| formula | space group | case | method | remark | result |
|---|---|---|---|---|---|
| gas-phase dissociative ionization e⁻ + MoCl(NCMe)2 → MoCl(NCMe) + MeCN⁺ + 2 e⁻ | - | NCMe: acetonitrile | r2SCAN-D4//ωB97X-D3(BJ) | not checked against measurements; a ground state's spin is unsure | 0 K thermochemical threshold energy 13.81 eV |
| rutile GeO2 | P4_2/mnm | chromium replacing germanium, charge 0, spin 1, about D2h symmetry, nucleus: Cr with 6 O at 1.89 to 1.90 Å, part of the defect and with the most spin | r2SCAN on HSE06 geometries | transition-metal guests' couplings missed their lab check; the orbital term is left out, and may be large; in a test radical the isotropic part was over 25% off the all-electron value | chromium-53 anisotropic hyperfine coupling T (A∥ = a_iso + 2T) -8.66 MHz |
| non-crystalline MgSiO3 | - | reaction Mg-O + NH3 → Mg-NH2 + H-O of one molecule with one Mg-O bond, site picked for a low product: 1.88 Å bond, attacked Mg coordinated by 4 O, leaving O coordinated by 1 Si and 2 Mg at 118°, 119° to the bond | PBE0-D3(BJ) on r2SCAN+rVV10 geometries | the same calculation in r2SCAN+rVV10 missed its lab check on reaction energies; a learned potential made the glass; other bonds change too; the search is unsure in glasses with a metal; the attacked bond doesn't fully break | Δ_rE relative to the infinitely separated molecule and glass, negative if exoergic -0.55 eV |
| rock salt MgO | - | boron-nitrogen pair (B_Mg–N_O), net charge -1, electron spin 1/2, roughly Cs local symmetry | r2SCAN on HSE06 geometries | this charge is never the stable one | N↑ − N↓ summed over all B atoms 0.67 electrons; N↑ − N↓ summed over all Mg atoms 0.05 electrons; N↑ − N↓ summed over all N atoms 0.04 electrons; N↑ − N↓ summed over all O atoms 0.24 electrons |
| amorphous In-Ga-Zn oxide (In:Ga:Zn = 1:3:2) | - | In atom (bonded to 5 O; 2.68 Å from the defect) at an O vacancy (charge +2; the missing O was bonded to 1 In, 1 Ga and 2 Zn; nearest metals Ga at 2.0 Å, Zn at 2.1 Å, Zn at 2.5 Å, In at 2.7 Å and Ga at 3.5 Å) | DFT-r2SCAN | such values missed their lab check, which had only other elements; a learned potential made the glass; includes a lasting rearrangement of the glass | ¹¹⁵In C_Q -343 MHz; electric field gradient asymmetry parameter 0.89 |
| wurtzite Al0.75Sc0.25N with Zr on 6.25% of the cation sites and compensating vacancies on 2.08% of the cation sites | - | (0001) film at +1% biaxial strain, one quasi-random Al32Sc12Zr3N48 cell, uniform polarization reversal through the layered hexagonal structure | DFT (LDA) | the same calculation in r2SCAN+rVV10 missed its lab check; real films switch at far lower fields | intrinsic coercive field from max. dE/dP along the path, forward switching 13.1 MV/cm; backward intrinsic coercive field (maximum-slope estimate from the switching path) 12.4 MV/cm |
| a 5-atom Zn cluster on bare TiC(100) | - | lowest form found, unreacted with the surface | RPBE | the same calculation in r2SCAN+rVV10 missed its lab check | E_b/n relative to isolated adatoms (positive = attractive) 0.37 eV; dissociation energy for loss of one atom as an isolated adatom 0.35 eV; E/atom above the bulk metal 0.33 eV; binding energy per atom relative to free atoms (positive = bound) 0.41 eV; fragmentation energy, N → 3 + 2 atoms, both fragments adsorbed 0.85 eV |
| Ru(CH2CHCH2)2(cod) adsorbed on Ru(0001) precovered with 7.5 NH per nm² | - | 1.59 nm² cell, cod: 1,5-cyclooctadiene | rev-vdW-DF2 | the layer has a lower arrangement that the search missed | net adsorbate charge (Bader partitioning of the electron density) -0.05 e; work function change upon adsorption, ΔΦ 0.04 eV; upper end of the adsorbate's harmonic vibrational spectrum 3118 cm^-1 |
| PdSi | Pnma | free-standing 0.84 nm thick (100) film, 12 atomic layers, both faces Si-terminated and cut 0.97 Å above the next Pd layer, 300 K, current along [010] | RPBE on rescaled r2SCAN geometries | not checked against measurements | ballistic conductance per unit width 4.85 G₀/nm; ballistic conductance per unit area 0.443 ×10¹⁵ S/m²; ballistic G/A as a fraction of the bulk value 0.912; σ/σ_bulk in the constant relaxation time approximation with τ = τ_bulk 0.711 |
| baddeleyite (ZrO2) | - | niobium-vacancy pair (Nb_Zr–V_O), most stable configuration of each charge state | DD-r2SCAN | the supercell may bias an open shell's anisotropy; not checked against measurements | minimum principal component of the elastic dipole tensor, charge state -1, Fermi level at the valence band maximum (positive for expansion) -1.9 eV; middle principal elastic dipole moment at charge -1, Fermi level at VBM (sign convention: positive expands the crystal) -1.6 eV; highest principal component of the elastic dipole tensor, P_max (charge state -1, Fermi level at the valence band maximum, positive for expansion of the host) 3.9 eV |
| alpha-quartz SiO2 | P3_221 | carbon-copper pair (C_O–Cu_i), net spin moment: 1 μB for charge 0, 0 μB for charge -1, metastable defect configuration for charge -1 | DFT-HSE06 | such values missed their lab check | reorganisation energy λ for q = 0, starting at the q = -1 equilibrium geometry 1.06 eV; Huang–Rhys factor in charge state 0, starting from the geometry of charge state -1 23; ħω_eff, charge state q = 0, along the 0/-1 configuration coordinate 35 meV; reorganisation energy λ for q = -1, starting at the q = 0 equilibrium geometry 1.02 eV; Huang–Rhys factor in charge state -1, starting from the geometry of charge state 0 23; ħω_eff, charge state q = -1, along the 0/-1 configuration coordinate 34 meV |
| SiC (polytype 4H, P63mc) with 7.6×10²⁰ cm⁻³ of In impurities at 1.56% occupancy of the Si sublattice | - | charge-neutral periodic doping, hexagonal site bonded to 4 carbon atoms, cell fixed to the undoped r2SCAN lattice, dopant site symmetry 3m, no spin-orbit interaction | HSE06 on r2SCAN geometries | not checked against measurements; another form is close in energy, and other methods may prefer it; its carriers are neither clearly free nor bound | magnetic moment per impurity atom 1 μ_B; local magnetic moment of In 0.06 μ_B; magnetization on the sites adjacent to In 0.26 μ_B |
| reaction Pt(CH3)2(CO)2* → Pt(CH3)2(CO)* + CO* on Si-terminated PtSi(011) (axes b < a < c) precovered with 5.7 Cl per nm² | - | supercell area of 1.58 nm² | r2SCAN+rVV10//rev-vdW-DF2 | the same calculation in rev-vdW-DF2 missed its lab check on clean surfaces' barriers | saddle-point energy with respect to the gaseous reactant 0.83 eV |
| amorphous InGaZnO4 (cooled at 3 K/ps) | - | metal atom (of those within 4 Å) whose 1s level changes most at interstitial H (charge +1) | HSE06 ΔSCF on r2SCAN geometries | not checked against measurements; a learned potential made the glass; without the cell's charged background, about 0.2 eV higher per unit of positive charge; some sites include a lasting rearrangement of the glass | average Ga 2p binding energy shift for 8 sites occupied by Ga, with respect to the Ga average in the defect-free film 0.04 eV; Ga 2p CLS (min. of 8 Ga sites, site BE minus average Ga BE in the defect-free film) -0.58 eV; highest Ga 2p core-level shift among 8 Ga sites, relative to the mean Ga 2p binding energy of the defect-free film 0.53 eV; average In 3d binding energy shift for 18 sites occupied by In, with respect to the In average in the defect-free film 0.20 eV; In 3d CLS (min. of 18 In sites, site BE minus average In BE in the defect-free film) -0.19 eV; highest In 3d core-level shift among 18 In sites, relative to the mean In 3d binding energy of the defect-free film 0.69 eV |
| Al2O3 (amorphous, clean surface) | - | etch step SF4(g) → F (on 1 Al) + SF3 (on 1 O) (SF4 breaking its S-F bond), cell area 1.11 nm² | r2SCAN+rVV10 | not checked against measurements; one patch of a glass that a learned potential made | reaction energy from separated reactants to product -2.24 eV |
| wurtzite ZnO | P63mc | Cu on Zn's site next to Mg on Zn's site, charge +1, spin 1, about C1 symmetry, nucleus: Cu with 4 O at 1.89 to 1.90 Å, part of the defect and with the most spin | PBEsol on HSE06 geometries | - | spin density integrated over the atom's Voronoi cell 0.793 electrons |
| Nb | Im-3m | free-standing 1.17 nm thick (110) film, 5 atomic layers, with 6.4 O atoms/nm² adsorbed in an ordered layer on the top face, 300 K, current along [1-1-1] | DFT-r2SCAN | not checked against measurements | Sharvin conductance per width G_Sh/W at a Fermi-level offset of -0.2 eV 16.1 G₀/nm; Sharvin conductance per width G_Sh/W at a Fermi-level offset of -0.1 eV 16.2 G₀/nm; Sharvin conductance per width G_Sh/W at a Fermi-level offset of +0.1 eV 15.2 G₀/nm; Sharvin conductance per width G_Sh/W at a Fermi-level offset of +0.2 eV 15.2 G₀/nm |
| amorphous gallium zinc oxide with an atomic Ga:Zn ratio of 1:5 | - | Ga atom (with a share of the trapped electrons; neighbours O at 1.83, 1.88 and 1.97 Å; nearest metal Ga at 2.42 Å; 1.53 Å from the defect) at an O vacancy (charge 0; the missing O was bonded to 2 Ga and 1 Zn; nearest metals Ga at 1.3 Å, Ga at 1.5 Å, Zn at 2.6 Å, Zn at 3.1 Å and Zn at 3.1 Å) | DFT-r2SCAN | a learned potential made the glass | increase in s-electron count within the atomic sphere relative to the same atom without the defect 0.08 |
| HfSSe-on-GaSe bilayer, AbbA CaB stacked, with the HfSSe layer ordered S-Hf-Se upward | - | bottom-up stacking notation, uppercase anions, strained into a commensurate 1×1 cell | rev-vdW-DF2 | not checked against measurements | Δφ (electrostatic potential in vacuum, above minus below) -13.8 mV; interlayer shear mode of rigid layers 10.7 cm^-1; ω_LBM (rigid layers) 25.9 cm^-1 |
| HfO2:Sc,H (antipolar Pbca, Sc = 3.12% of cations, H = 1.56% of anions) | - | fully relaxed, single Hf31ScO63H SQS | r2SCAN+rVV10 | - | effective coordination number of scandium 7.0; average length of bonds to Sc 2.151 Å; effective coordination number of hafnium 6.9; average length of bonds to Hf 2.133 Å; effective coordination number of oxygen 3.5; average length of bonds to O 2.131 Å |
| clean AlN(10-10) surface | - | ordered monolayer of the carboxylic acid C13H23F3O2 (R-COOH → RCOO* + H*, R = 12,12,12-trifluorododecyl, H* on a surface anion), areal density 2.59 nm⁻², 2-molecule supercell | rev-vdW-DF2 | this kind of calculation missed its lab check | SAM thickness (uncoated surface's top atom to molecules' top atom, H atoms excluded) 10.9 Å |
| Si-O bond cleavage in Si(OH)3-OH by HF2⁻ in aqueous solution | - | 4 extra explicit H2O, [etchant] = 1 M, associative pathway | r2SCAN-D4/SMD//B3LYP-D4 | this method missed its lab check | reactant-complex free energy at 25 °C, referenced to the free reactants -0.5 kJ mol⁻¹; ΔG at 25 °C from the separated reactants to the first transition state (Si–F bond formation with hydrogen transfer) 40.7 kJ mol⁻¹; Gibbs free energy of the first intermediate (adduct) relative to the separated reactants at 25 °C 26.0 kJ mol⁻¹; Gibbs free energy of the second intermediate (adduct) relative to the separated reactants at 25 °C 15.2 kJ mol⁻¹; free energy at 25 °C of the third activated complex (cleavage of the Si-O bond) with the separated reactants taken as zero 18.3 kJ mol⁻¹; Gibbs free energy change from the separated reactants to the product complex at 25 °C -14.3 kJ mol⁻¹ |
| CH2CHCH2 adsorbed on Al-terminated Ni2Al3(10-11) | - | - | rev-vdW-DF2 | - | smallest bond length between C of the adsorbate and Al of the surface 2.04 Å; d(C–H) in the adsorbate 1.10 Å; d(C–C) in the adsorbate 1.54 Å |
| a Si vacancy with added H near the interface of amorphous SiO2 on amorphous InGaZnO4 | - | 1.8 Å into the amorphous SiO2 from interface 1 | DFT-r2SCAN | one site in one model; a metastable level in HSE06; includes a wider rearrangement of the stack; the same calculation in HSE06 missed its lab check | trap energy E_T − E_V for the +1/0 transition, with respect to the a-InGaZnO4 valence band 1.19 eV; trap energy E_T − E_V for the 0/-1 transition, with respect to the a-InGaZnO4 valence band 0.96 eV |